| compound | system | functional | remark | smallest bond length d(C–H) [Å] | maximum C–H bond length [Å] | C-C bond distance [Å] | perpendicular height above the outermost heavy atom of the adsorbate-free substrate [Å] |
|---|---|---|---|---|---|---|---|
| fluorinated monoclinic HfO2(-111), with 18.3 F per nm² | C atom (bonded to 3 H and C; one of 2 alike) of intact adsorbed acetone, coverage 0.76 per nm² | r2SCAN+rVV10 | the surface is metastable, as it has a lower form; a bond of the surface opens | 1.09 | 1.10 | 1.48 | 1.4 |